With optB88-vdW, we obtain for orthorhombic Ta6Mo3W2Co in Immm (remark: doubtful: it includes the strain energy of another functional's geometry) an enthalpy of mixing ΔH_mix from the Immm end members Ta6Mo5Co and Ta6W5Co of 3.605 meV/atom.